Calculated properties

Task: estimate the r²SCAN result for H2 Mg7 O16 Si4 (C2) (remark: in the model cell's axes, which needn't be the real crystal's).
Answer: elastic constant C11 267 GPa, elastic constant C12 67.3 GPa, elastic constant C13 89.3 GPa, elastic constant C33 292 GPa, elastic constant C44 93.0 GPa and elastic constant C66 87.9 GPa

Q: What does optB88-vdW give for cubic silicon hexaboride (remark: from a calculation that gave no moduli)?
A: The elastic constant C11 is 400 GPa, the elastic constant C12 is 23.2 GPa, the elastic constant C13 is 23.2 GPa, the elastic constant C33 is 400 GPa, the elastic constant C44 is -6.1 GPa and the elastic constant C66 is -6.1 GPa.

Task: estimate the RPBE result for D03 Fe3Ga (Fm-3m) (remark: from a calculation that gave no moduli).
Answer: elastic constant C11 104 GPa, elastic constant C12 142 GPa, elastic constant C13 142 GPa, elastic constant C33 104 GPa, elastic constant C44 110 GPa and elastic constant C66 110 GPa

Task: estimate the revTPSS result for NaBH4 (P42/nmc) (remark: in the model cell's axes, which needn't be the real crystal's).
Answer: elastic constant C11 39.3 GPa, elastic constant C12 5.7 GPa, elastic constant C13 9.9 GPa, elastic constant C33 43.8 GPa, elastic constant C44 8.4 GPa and elastic constant C66 7.3 GPa